At the DFT-r2SCAN level, the actinium thorium oxide Ac3Th5O14 (space group #166) (remark: the magnetic order is undecided) shows a net spin moment of 0.04 μ_B/atom.
According to DFT-PBEsol, the indium sulfide In2S3 (space group #167) has a net spin moment of 0.00 μ_B/atom.
At the r2SCAN+rVV10 level, RuC2O2I2 (space group #2) shows a net spin moment of 0.00 μ_B/atom.
At the DFT-r2SCAN level, Ba2LaC10O3 (space group #25) shows a net spin moment of 0.00 μ_B/atom.
At the r2SCAN+rVV10 level, W3SeF16 (space group #2) shows a net spin moment of 0.00 μ_B/atom.
According to DFT-PBEsol, the dysprosium oxide Dy2O3 (space group #166) (remark: 4f moments left out) has a net spin moment of 0.00 μ_B/atom.
According to DFT-r2SCAN, the niobium molybdenum oxide NbMo3O11 (space group #160) (remark: the magnetic order is undecided) has a net spin moment of 0.07 μ_B/atom.
At the DFT-r2SCAN level, the strontium lanthanum oxide SrLa2O4 (space group #227) shows a net spin moment of 0.00 μ_B/atom.
According to DFT-r2SCAN, TiWO5 (space group P4/n) has a net spin moment of 0.00 μ_B/atom.
According to DFT-r2SCAN, ZnGe2S3 (space group Amm2) has a net spin moment of 0.00 μ_B/atom.
At the r2SCAN+rVV10 level, AlIrCl6 (space group Fdd2) shows a net spin moment of 0.00 μ_B/atom.
According to DFT-r2SCAN, the zirconium nickel nitride Zr4Ni2N (space group #227) has a net spin moment of 0.00 μ_B/atom.
According to r2SCAN+D4, the lanthanum gold bismuth antimonide La5Au2Bi3Sb2 (space group #164) has a net spin moment of 0.00 μ_B/atom.
According to DFT-r2SCAN, ordered Sn0.75Ge0.25O2 (space group #65) has a net spin moment of 0.00 μ_B/atom.
At the DFT-r2SCAN level, the potassium hafnium tantalum carbide KHf2Ta7C9 (space group #123) (remark: the magnetic order is undecided) shows a net spin moment of 0.04 μ_B/atom.
At the r2SCAN+D4 level, TiO(SeO3) (space group #62) shows a net spin moment of 0.00 μ_B/atom.
At the r2SCAN+rVV10 level, hexagonal Sb2Te (space group #164) shows a net spin moment of 0.00 μ_B/atom.
At the DFT-r2SCAN level, intermetallic Ti2TcFe (space group #166) (remark: the magnetic order is undecided) shows a net spin moment of 0.00 μ_B/atom.
According to DFT-r2SCAN, intermetallic Nb3Be2 (space group #127) has a net spin moment of 0.00 μ_B/atom.
According to HSEsol, CsCuHgSiS4 (space group I212121) has a net spin moment of 0.00 μ_B/atom.
At the r2SCAN+rVV10 level, the strontium lutetium hafnium sulfide SrLu2HfS6 (space group #12) shows a net spin moment of 0.00 μ_B/atom.
According to DFT-r2SCAN, Ca3Y2Si3O12 (space group #230) has a net spin moment of 0.00 μ_B/atom.
At the r2SCAN+rVV10 level, ScSBr (space group #59) shows a net spin moment of 0.00 μ_B/atom.
According to r2SCAN+rVV10, ordered Cd0.8Zn0.2Se (space group #160) has a net spin moment of 0.00 μ_B/atom.